Compound, System, Theory, Remark, r(C···Si) of the scissile bond in the transition structure [angstrom], Modulus of the imaginary harmonic frequency of the transition structure on a rigid slab [cm⁻¹], q_Bader(ads) at the TS [e], ZPVE correction to the forward barrier height [eV]
reaction SiH3CH3* → CH3* + SiH3* on Si-terminated tetragonal MoSi2(112) precovered with 6.5 Br per nm², surface cell area 1.24 nm², rev-vdW-DF2, "the layer has a lower arrangement that the search missed; the surface itself rearranges; the layer rearranges into a higher form than its reference, and a lower one may exist", 2.12, 87, -0.33, -0.04
dissociation of adsorbed SiH3CH3 into adsorbed CH3 and SiH3 on the Co/Si-terminated CoSi(100) surface bearing 4.3 PF3 per nm², surface cell area 1.17 nm², rev-vdW-DF2, -, 2.35, 103, -0.10, -0.05